Simulation summary

formula, space group, theory, field gradient's asymmetry (Mo)
Nb-Mo-Rh-Ir compound NbMoRhIr, "Pmmm, #47", r²SCAN, 0.00